DFT results

Q: What does r²SCAN+U give for LiCr2AsO6 (space group R3)?
A: The magnitude of the As quadrupole coupling constant is 8.72 MHz and the highest nuclear quadrupole resonance frequency of arsenic is 4.36 MHz.